Simulation summary

## low-density a-InGaZnO4 model with ρ = 4.75 g·cm⁻³, Ga atom (bonded to 4 O; 3.42 Å from the defect) at an O vacancy (charge 0; the missing O was bonded to 2 In and 1 Ga; nearest metals Ga at 1.9 Å, In at 1.9 Å, In at 2.4 Å, Zn at 3.3 Å and Zn at 3.4 Å)
r²SCAN results
remark: such values missed their lab check; a learned potential made the glass; the structure isn't a minimum in HSE06; the sign means little, as η is near 1
C_Q (e²qQ/h) of ⁷¹Ga: 11.9 MHz
quadrupolar asymmetry: 1